Computed values

When Be_{Y} in YAl3N4 in Cm (an ordered alloy) is calculated with HSE, the closest beryllium–nitrogen distance, charge state +1 is 1.75 Å, the off-center displacement of Be (charge state +1) is 0.36 Å, the closest beryllium–nitrogen distance, charge state -1 is 1.77 Å and the off-center displacement of Be (charge state -1) is 0.07 Å.